Q: What does HSEsol give for tetragonal ZnBeS2 in P-4m2 (-3.6% [100] uniaxial strain)?
A: The theoretical direct band gap is 3.890 eV.

Q: What does HSE06 hybrid DFT give for hexagonal AgScO2 in P63/mmc?
A: The theoretical direct band gap is 4.206 eV.